DFT results

Q: What does RPBE//rev-vdW-DF2 give for the reaction Ni(Me-amd)2(g) + [Al(CH3)2Cl]2(g) → NiAl(s) + Al(Me-amd)Cl2(g) + CH3NC(CH3)NCH2(g) + 1/2 H2(g) + 4 CH3(g) (Me-amd: N,N'-dimethylacetamidinate) (remark: this method missed its lab check, putting depositions too far uphill)?
A: The electronic energy change of the reaction, ΔE is 5.35 eV, the ΔG_rxn (200 °C, each gas at 1 bar) is 1.70 eV, the ΔG_rxn (300 °C, each gas at 1 bar) is 1.05 eV and the ΔG_rxn (400 °C, each gas at 1 bar) is 0.41 eV.

Q: What does optB88-vdW//rev-vdW-DF2 give for the reaction 5 Al(CH3CH(CH2)CH3)3(g) + Ni(tmeda)Cl2(g) → NiAl3(s) + 2 AlCl(g) + 11 CH3C(CH2)CH3(g) + 6 CH3CCH(g) + C2H2(g) + 2 HCN(g) + 35/2 H2(g) (tmeda: tetramethylethylenediamine) (remark: this method missed its lab check, putting depositions too far uphill)?
A: The electronic energy change of the reaction, ΔE is 31.10 eV, the ΔG_rxn (200 °C, each gas at 1 bar) is 2.59 eV, the ΔG_rxn (300 °C, each gas at 1 bar) is -2.31 eV and the ΔG_rxn (400 °C, each gas at 1 bar) is -7.24 eV.

Q: What does rev-vdW-DF2 give for the reaction Ni(acac)2(g) + 6 Zn(C2H5)2(g) → Ni(s) + 6 Zn(g) + 15 C2H4(g) + 4 CO(g) + 7 H2(g) (acac: acetylacetonate) (remark: this method missed its lab check, putting depositions too far uphill)?
A: The electronic energy change of the reaction, ΔE is 19.31 eV, the ΔG_rxn (200 °C, each gas at 1 bar) is 1.00 eV, the ΔG_rxn (300 °C, each gas at 1 bar) is -2.32 eV and the ΔG_rxn (400 °C, each gas at 1 bar) is -5.61 eV.

Task: estimate the r2SCAN+rVV10//rev-vdW-DF2 result for the reaction Pt(CH3)2(cod)(g) + 10 O2(g) → Pt(s) + 10 CO2(g) + 9 H2(g) (cod: 1,5-cyclooctadiene) (remark: this method missed its lab check, putting depositions too far uphill).
Answer: electronic energy change of the reaction, ΔE -37.47 eV, ΔG_rxn (200 °C, each gas at 1 bar) -43.30 eV, ΔG_rxn (300 °C, each gas at 1 bar) -44.22 eV and ΔG_rxn (400 °C, each gas at 1 bar) -45.18 eV

Q: What does r2SCAN+rVV10//rev-vdW-DF2 give for the reaction Rh(EtCp)(chd)(g) + 9/2 CH3OH(g) → Rh(s) + 13/2 C2H4(g) + 9/2 HCHO(g) (chd: 1,3-cyclohexadiene) (remark: this method missed its lab check, putting depositions too far uphill)?
A: The electronic energy change of the reaction, ΔE is 7.60 eV, the ΔG_rxn (200 °C, each gas at 1 bar) is 2.44 eV, the ΔG_rxn (300 °C, each gas at 1 bar) is 1.54 eV and the ΔG_rxn (400 °C, each gas at 1 bar) is 0.64 eV.

Q: What does optB88-vdW//rev-vdW-DF2 give for the reaction TaH3Cp2(g) + 2 SiH4(g) → TaSi2(s) + 5 C2H2(g) + 11/2 H2(g) (remark: this method missed its lab check, putting depositions too far uphill)?
A: The electronic energy change of the reaction, ΔE is 9.93 eV, the ΔG_rxn (200 °C, each gas at 1 bar) is 4.15 eV, the ΔG_rxn (300 °C, each gas at 1 bar) is 3.08 eV and the ΔG_rxn (400 °C, each gas at 1 bar) is 1.99 eV.

Task: estimate the rev-vdW-DF2 result for the reaction Co(Me-amd)2(g) + 2/3 Si3H8(g) → CoSi2(s) + 2 CH3CHNCH3(g) + 2 HCN(g) + 11/3 H2(g) (Me-amd: N,N'-dimethylacetamidinate) (remark: this method missed its lab check, putting depositions too far uphill).
Answer: electronic energy change of the reaction, ΔE 0.79 eV, ΔG_rxn (200 °C, each gas at 1 bar) -3.35 eV, ΔG_rxn (300 °C, each gas at 1 bar) -4.09 eV and ΔG_rxn (400 °C, each gas at 1 bar) -4.83 eV

Task: estimate the RPBE//rev-vdW-DF2 result for the reaction Cu(hfac)(cod)(g) + 2 Al(C2H5)3(g) → CuAl2(s) + cod(g) + 3/5 CHCCHCCF2(g) + 6 C2H4(g) + 2 CO(g) + 1/2 H2(g) + 24/5 HF(g) (cod: 1,5-cyclooctadiene, hfac: hexafluoroacetylacetonate) (remark: this method missed its lab check, putting depositions too far uphill).
Answer: electronic energy change of the reaction, ΔE 5.03 eV, ΔG_rxn (200 °C, each gas at 1 bar) -4.17 eV, ΔG_rxn (300 °C, each gas at 1 bar) -5.91 eV and ΔG_rxn (400 °C, each gas at 1 bar) -7.64 eV

Q: What does r2SCAN+rVV10//rev-vdW-DF2 give for the reaction WCl6(g) + (CH3)3CNH2(g) → W(s) + CH3CCH(g) + HCN(g) + 6 HCl(g) (remark: this method missed its lab check, putting depositions too far uphill)?
A: The electronic energy change of the reaction, ΔE is 7.11 eV, the ΔG_rxn (200 °C, each gas at 1 bar) is 2.05 eV, the ΔG_rxn (300 °C, each gas at 1 bar) is 1.16 eV and the ΔG_rxn (400 °C, each gas at 1 bar) is 0.27 eV.

Q: What does optB88-vdW//rev-vdW-DF2 give for the reaction Ir(hfac)(CO)2(g) + 4 H2O(g) → Ir(s) + CF3CHO(g) + 2 CO2(g) + 3 CO(g) + 5/2 H2(g) + 3 HF(g) (hfac: hexafluoroacetylacetonate) (remark: this method missed its lab check, putting depositions too far uphill)?
A: The electronic energy change of the reaction, ΔE is 2.71 eV, the ΔG_rxn (200 °C, each gas at 1 bar) is -2.56 eV, the ΔG_rxn (300 °C, each gas at 1 bar) is -3.49 eV and the ΔG_rxn (400 °C, each gas at 1 bar) is -4.42 eV.

Task: estimate the r2SCAN+rVV10//rev-vdW-DF2 result for the reaction TiI4(g) + 3/2 Si2H6(g) → TiSi2(s) + SiI4(g) + 9/2 H2(g) (remark: this method missed its lab check, putting depositions too far uphill).
Answer: electronic energy change of the reaction, ΔE -0.21 eV, ΔG_rxn (200 °C, each gas at 1 bar) -1.63 eV, ΔG_rxn (300 °C, each gas at 1 bar) -1.89 eV and ΔG_rxn (400 °C, each gas at 1 bar) -2.16 eV

Task: estimate the optB88-vdW//rev-vdW-DF2 result for the reaction Mo(N(CH3)2)4(g) + 32/13 BH3(g) → Mo(s) + 32/13 BH2N(CH3)2(g) + 8/13 HN(CH3)2(g) + 6/13 N2(g) + 24/13 CH4(g) (remark: this method missed its lab check, putting depositions too far uphill).
Answer: electronic energy change of the reaction, ΔE -6.46 eV, ΔG_rxn (200 °C, each gas at 1 bar) -7.48 eV, ΔG_rxn (300 °C, each gas at 1 bar) -7.72 eV and ΔG_rxn (400 °C, each gas at 1 bar) -7.96 eV

Task: estimate the r2SCAN+rVV10//rev-vdW-DF2 result for the reaction Co(tmeda)Cl2(g) + CH3CH2OH(g) → Co(s) + tmeda(g) + CH3CHO(g) + 2 HCl(g) (tmeda: tetramethylethylenediamine) (remark: this method missed its lab check, putting depositions too far uphill).
Answer: electronic energy change of the reaction, ΔE 2.51 eV, ΔG_rxn (200 °C, each gas at 1 bar) 0.82 eV, ΔG_rxn (300 °C, each gas at 1 bar) 0.54 eV and ΔG_rxn (400 °C, each gas at 1 bar) 0.26 eV

Task: estimate the r2SCAN+rVV10//rev-vdW-DF2 result for the reaction 7 AlH3(N(CH3)3)(g) + ZrF4(g) → ZrAl3(s) + 4 AlH2F(g) + 7 N(CH3)3(g) + 13/2 H2(g) (remark: this method missed its lab check, putting depositions too far uphill).
Answer: electronic energy change of the reaction, ΔE 3.38 eV, ΔG_rxn (200 °C, each gas at 1 bar) -3.07 eV, ΔG_rxn (300 °C, each gas at 1 bar) -4.29 eV and ΔG_rxn (400 °C, each gas at 1 bar) -5.51 eV

Task: estimate the rev-vdW-DF2 result for the reaction Co(iPr-dad)2(g) + Al(CH3CH(CH2)CH3)3(g) → CoAl(s) + 3 CH3C(CH2)CH3(g) + 4 CH3CCH(g) + 4 HCN(g) + 15/2 H2(g) (iPr-dad: 1,4-diisopropyl-1,4-diazabutadiene) (remark: this method missed its lab check, putting depositions too far uphill).
Answer: electronic energy change of the reaction, ΔE 17.02 eV, ΔG_rxn (200 °C, each gas at 1 bar) 2.66 eV, ΔG_rxn (300 °C, each gas at 1 bar) 0.17 eV and ΔG_rxn (400 °C, each gas at 1 bar) -2.33 eV

Q: What does rev-vdW-DF2 give for the reaction 2 Ni(PF3)4(g) + 27 [Al(CH3)2Cl]2(g) + 57/2 H2(g) → Ni2Al3(s) + 24 Al(CH3)2F(g) + 27 Al(CH3)Cl2(g) + 33 CH4(g) + 8 PH3(g) (remark: this method missed its lab check, putting depositions too far uphill)?
A: The electronic energy change of the reaction, ΔE is -4.97 eV, the ΔG_rxn (200 °C, each gas at 1 bar) is -32.76 eV, the ΔG_rxn (300 °C, each gas at 1 bar) is -38.66 eV and the ΔG_rxn (400 °C, each gas at 1 bar) is -44.37 eV.

Task: estimate the optB88-vdW//rev-vdW-DF2 result for the reaction 2 MoOCl4(g) + 8/7 (CH3)2NNH2(g) → Mo2N(s) + 6/7 CO2(g) + 8/7 HCN(g) + 2/7 CO(g) + 1/14 N2(g) + 8 HCl(g) (remark: this method missed its lab check, putting depositions too far uphill).
Answer: electronic energy change of the reaction, ΔE 4.10 eV, ΔG_rxn (200 °C, each gas at 1 bar) -1.56 eV, ΔG_rxn (300 °C, each gas at 1 bar) -2.55 eV and ΔG_rxn (400 °C, each gas at 1 bar) -3.54 eV

Q: What does rev-vdW-DF2 give for the reaction Cu(hfac)2(g) + 2 Al(CH3)3(g) + 21/2 H2(g) → CuAl(s) + Al(hfac)(CH3)2(g) + CH3CCH(g) + C2H4(g) + 4 CH4(g) + 2 H2O(g) + 6 HF(g) (hfac: hexafluoroacetylacetonate) (remark: this method missed its lab check, putting depositions too far uphill)?
A: The electronic energy change of the reaction, ΔE is -8.66 eV, the ΔG_rxn (200 °C, each gas at 1 bar) is -8.92 eV, the ΔG_rxn (300 °C, each gas at 1 bar) is -9.27 eV and the ΔG_rxn (400 °C, each gas at 1 bar) is -9.59 eV.

Task: estimate the r2SCAN+rVV10//rev-vdW-DF2 result for the reaction 11/4 Hf(N(CH3)2)4(g) + 1/2 Si2Cl6(g) → Hf2Si(s) + 3/4 HfCl4(g) + 11 CH3NCH2(g) + 11/2 H2(g) (remark: this method missed its lab check, putting depositions too far uphill).
Answer: electronic energy change of the reaction, ΔE 15.67 eV, ΔG_rxn (200 °C, each gas at 1 bar) 4.42 eV, ΔG_rxn (300 °C, each gas at 1 bar) 2.46 eV and ΔG_rxn (400 °C, each gas at 1 bar) 0.50 eV

Task: estimate the r2SCAN+rVV10//rev-vdW-DF2 result for the reaction Ni(iPr-amd)2(g) + 4 SiH2Cl2(g) → NiSi2(s) + 2 SiCl2(g) + 6 C2H4(g) + 4 HCN(g) + 5 H2(g) + 4 HCl(g) (iPr-amd: N,N'-diisopropylacetamidinate) (remark: this method missed its lab check, putting depositions too far uphill).
Answer: electronic energy change of the reaction, ΔE 18.59 eV, ΔG_rxn (200 °C, each gas at 1 bar) 5.52 eV, ΔG_rxn (300 °C, each gas at 1 bar) 3.17 eV and ΔG_rxn (400 °C, each gas at 1 bar) 0.81 eV

Q: What does rev-vdW-DF2 give for the reaction Zr(CH3)2Cp2(g) + 2 SiH3CH3(g) → ZrSi2(s) + CpH(g) + 9/2 C2H4(g) + 2 H2(g) (remark: this method missed its lab check, putting depositions too far uphill)?
A: The electronic energy change of the reaction, ΔE is 2.78 eV, the ΔG_rxn (200 °C, each gas at 1 bar) is -0.20 eV, the ΔG_rxn (300 °C, each gas at 1 bar) is -0.79 eV and the ΔG_rxn (400 °C, each gas at 1 bar) is -1.39 eV.

Task: estimate the RPBE//rev-vdW-DF2 result for the reaction 3 Rh(acac)3(g) + 4/3 Si3H8(g) → Rh3Si4(s) + 9 CH3CCH(g) + 9 CH2CO(g) + 5/6 H2(g) + 9 H2O(g) (acac: acetylacetonate) (remark: this method missed its lab check, putting depositions too far uphill).
Answer: electronic energy change of the reaction, ΔE 16.21 eV, ΔG_rxn (200 °C, each gas at 1 bar) -3.98 eV, ΔG_rxn (300 °C, each gas at 1 bar) -7.84 eV and ΔG_rxn (400 °C, each gas at 1 bar) -11.66 eV

Task: estimate the r2SCAN+rVV10//rev-vdW-DF2 result for the reaction NiCl2(g) + 3 SiH2I2(g) → NiSi(s) + 1/2 SiCl4(g) + 3/2 SiI4(g) + 3 H2(g) (remark: this method missed its lab check, putting depositions too far uphill).
Answer: electronic energy change of the reaction, ΔE -3.81 eV, ΔG_rxn (200 °C, each gas at 1 bar) -3.80 eV, ΔG_rxn (300 °C, each gas at 1 bar) -3.78 eV and ΔG_rxn (400 °C, each gas at 1 bar) -3.77 eV

Q: What does r2SCAN+rVV10//rev-vdW-DF2 give for the reaction 5 Mo((CH3)3CN)2(N(CH3)2)2(g) + 3 SiHCl3(g) → Mo5Si3(s) + 15/2 CH3C(CH2)CH3(g) + 10 CH3NCH2(g) + 10 HCN(g) + 12 H2(g) + 9 HCl(g) (remark: this method missed its lab check, putting depositions too far uphill)?
A: The electronic energy change of the reaction, ΔE is 42.30 eV, the ΔG_rxn (200 °C, each gas at 1 bar) is 8.76 eV, the ΔG_rxn (300 °C, each gas at 1 bar) is 2.85 eV and the ΔG_rxn (400 °C, each gas at 1 bar) is -3.08 eV.

Task: estimate the rev-vdW-DF2 result for the reaction 5 Ti(CH3)2Cp2(g) + 13 SiH4(g) → Ti5Si3(s) + 10 cyclo[CH(SiH3)CHCHCHCH](g) + 5 C2H4(g) + 16 H2(g) (remark: this method missed its lab check, putting depositions too far uphill).
Answer: electronic energy change of the reaction, ΔE 7.61 eV, ΔG_rxn (200 °C, each gas at 1 bar) -2.23 eV, ΔG_rxn (300 °C, each gas at 1 bar) -4.01 eV and ΔG_rxn (400 °C, each gas at 1 bar) -5.82 eV

Task: estimate the RPBE//rev-vdW-DF2 result for the reaction 1/4 ZrSi2(s) + SiH3Cl(g) → 3/2 Si(s) + 1/4 ZrCl4(g) + 3/2 H2(g) (remark: this method missed its lab check, putting depositions too far uphill).
Answer: electronic energy change of the reaction, ΔE -0.22 eV, ΔG_rxn (200 °C, each gas at 1 bar) -0.58 eV, ΔG_rxn (300 °C, each gas at 1 bar) -0.64 eV and ΔG_rxn (400 °C, each gas at 1 bar) -0.71 eV

Q: What does rev-vdW-DF2 give for the reaction 6 W(s) + (CH3)2NNH2(g) → 2 W2N(s) + 2 WC(s) + 4 H2(g) (remark: not checked against measurements)?
A: The electronic energy change of the reaction, ΔE is -2.21 eV, the ΔG_rxn (200 °C, each gas at 1 bar) is -4.57 eV, the ΔG_rxn (300 °C, each gas at 1 bar) is -4.87 eV and the ΔG_rxn (400 °C, each gas at 1 bar) is -5.18 eV.

Task: estimate the optB88-vdW//rev-vdW-DF2 result for the reaction 3 Hf(N(CH3)2)3Cp(g) + 3 N2H4(g) → Hf3N4(s) + 3 CpH(g) + 9/2 C2H4(g) + 9 HCN(g) + 15 H2(g) + 2 NH3(g) (remark: this method missed its lab check, putting depositions too far uphill).
Answer: electronic energy change of the reaction, ΔE 15.12 eV, ΔG_rxn (200 °C, each gas at 1 bar) -7.35 eV, ΔG_rxn (300 °C, each gas at 1 bar) -11.11 eV and ΔG_rxn (400 °C, each gas at 1 bar) -14.89 eV

Q: What does rev-vdW-DF2 give for the reaction RuH2(PF3)4(g) + AlH(CH3)2(g) → RuAl(s) + 4 PF3(g) + 1/2 H2(g) + 2 CH4(g) (remark: this method missed its lab check, putting depositions too far uphill)?
A: The electronic energy change of the reaction, ΔE is -0.92 eV, the ΔG_rxn (200 °C, each gas at 1 bar) is -3.91 eV, the ΔG_rxn (300 °C, each gas at 1 bar) is -4.51 eV and the ΔG_rxn (400 °C, each gas at 1 bar) is -5.09 eV.

Task: estimate the RPBE//rev-vdW-DF2 result for the reaction of gaseous ScBr3 with 5/2 SiH3Cl(g) to give solid ScSi, 3/2 SiBr2(g), 5/2 H2(g) and 5/2 HCl(g) (remark: this method missed its lab check, putting depositions too far uphill).
Answer: electronic energy change of the reaction, ΔE 4.35 eV, ΔG_rxn (200 °C, each gas at 1 bar) 2.59 eV, ΔG_rxn (300 °C, each gas at 1 bar) 2.26 eV and ΔG_rxn (400 °C, each gas at 1 bar) 1.92 eV

Q: What does optB88-vdW//rev-vdW-DF2 give for the reaction 1/2 [Cu(Me-amd)]2(g) + Zn(C2H5)2(g) → Cu(s) + Zn(Me-amd)(C2H5)(g) + 1/2 C2H4(g) + 1/2 C2H6(g) (Me-amd: N,N'-dimethylacetamidinate) (remark: this method missed its lab check, putting depositions too far uphill)?
A: The electronic energy change of the reaction, ΔE is -0.77 eV, the ΔG_rxn (200 °C, each gas at 1 bar) is -1.26 eV, the ΔG_rxn (300 °C, each gas at 1 bar) is -1.36 eV and the ΔG_rxn (400 °C, each gas at 1 bar) is -1.45 eV.